Computed values

When a Si atom (bonded to 4 O at 1.62 to 1.66 Å; 4.8 Å into the amorphous SiO2 from the interface) in a stack of nitrided SiO2 film on the Si(110) substrate is calculated with HSE06 (remark: one small model of the interface), the net charge on Si from ground-state IAO population analysis is 1.84 e.